At the r2SCAN level, hexagonal Zn$_3$PdGa$_2$Al$_3$ (space group P$\bar{6}$2m, #189) (remark: doubtful: the cell is unstable against strain in DFT) shows a C11 of 141.3 GPa, a C12 of 88.99 GPa, a C13 of 72.99 GPa, a C33 of 79.43 GPa and a C44 of -29.88 GPa.